Within r2SCAN+SOC, Ta5Mo4Pt(110) (space group P4/mmm, #123) (9.1 Å thin film) is found to have a work function Φ of 4.67 eV. Hg6TeSSe4 (space group Cm) was studied in BLYP, where its mixing enthalpy with respect to Cmc21 Hg3SSe2 and Cmc21 Hg3TeSe2 equals 4.469 meV/atom.